Computed values

Within HSE06 hybrid DFT, interstitial O near the interface of SiO2 on 4H-SiC(1-100) (1.8 Å into the 4H-SiC from interface 2, bonded to 1 C + 1 Si at charge +2, bonded to 3 Si at charge -2) (remark: one site in one model; the defect moves or rebonds away from this site) is found to have a net spin moment (charge state 0) of 0.00 μB, a length of the O atom's shortest bond, to Si (charge state 0) of 1.600 Å and an intrinsic atomic orbital (IAO) charge of the O atom (charge state 0) of -0.89 e.

an N vacancy near the interface of amorphous Al2O3 on amorphous Si3N4 (5.2 Å into the amorphous Si3N4 from interface 2, at a site bonded to 3 Si) was studied in HSE06 hybrid DFT (remark: one site in one model), where its net spin moment (charge state -3) equals 0.00 μB and its shortest distance across the vacancy, Si-Si (charge state -3) equals 2.35 Å.

Within HSE06 hybrid DFT, a Ge vacancy near the SiO<sub>2</sub>/Ge(001) interface (Ge side of interface 1, 7.7 Å in, site bound to 4 Ge) (remark: one site in one model) is found to have a net spin moment (charge state 0) of 0.00 μB and a shortest distance across the vacancy, Ge-Ge (charge state 0) of 3.20 Å.

Within HSE06 hybrid DFT, interstitially incorporated C close to where the SiO<sub>2</sub> film meets the Si(001) substrate in model 2 (depth 1.3 Å in Si (interface 1), bonded to 3 Si in charge state +1 and to 3 Si in charge state -2) (remark: one site in one model; the defect moves or rebonds away from this site) is found to have a net spin moment (charge state +1) of 1 μB, a length of the C atom's shortest bond, to Si (charge state +1) of 1.789 Å, an intrinsic atomic orbital (IAO) charge of the C atom (charge state +1) of -0.94 e and a largest Hirshfeld spin of one atom, on C (charge state +1) of 0.39 μB.

Zn substituting for Hf near the a-HfO<sub>2</sub>/a-InGa<sub>3</sub>Zn<sub>2</sub>O<sub>8</sub> interface (at a depth of 2.5 Å in amorphous HfO<sub>2</sub> from interface 2, 6-fold coordinated by O) was studied in HSE06 hybrid DFT (remark: one site in one model), where its net spin moment (charge state -2) equals 0.00 μB, its length of the Zn atom's shortest bond, to O (charge state -2) equals 1.919 Å and its intrinsic atomic orbital (IAO) charge of the Zn atom (charge state -2) equals 1.51 e.

Within HSE06 hybrid DFT, an O vacancy near the interface of HfSiO4 on Si(001) (5.6 Å into the amorphous HfSiO4 from interface 1, the upper (001) face of Si against HfSiO4, at a site bonded to 1 Hf + 1 Si) (remark: one site in one model) is found to have a net spin moment (charge state 0) of 0.00 μB and a shortest distance across the vacancy, Si-Hf (charge state 0) of 2.99 Å.

Within HSE06 hybrid DFT, extra O atom at an interstitial site near the amorphous HfO<sub>2</sub>/amorphous In<sub>3</sub>GaZn<sub>2</sub>O<sub>8</sub> interface (in amorphous HfO<sub>2</sub>, 5.1 Å away from interface 1, relaxed coordination 3 × Hf + 1 × O in charge state +2 and 3 × Hf in charge state -2) (remark: one site in one model; the defect moves or rebonds away from this site) is found to have a net spin moment (charge state +2) of 0.00 μB, a length of the O atom's shortest bond, to O (charge state +2) of 1.495 Å and an intrinsic atomic orbital (IAO) charge of the O atom (charge state +2) of -0.42 e.

Within HSE06 hybrid DFT, a nitrogen dangling bond with three Ga neighbours plus an added F atom, near the interface of Si<sub>3</sub>N<sub>4</sub> grown on the polar faces of GaN (distance from interface 2 1.0 Å, within GaN, (000-1) N-face in contact with Si<sub>3</sub>N<sub>4</sub>) (remark: one site in one model) is found to have a net spin moment (charge state 0) of 0.00 μB, a length of the F atom's shortest bond, to N (charge state 0) of 1.439 Å and an intrinsic atomic orbital (IAO) charge of the F atom (charge state 0) of -0.23 e.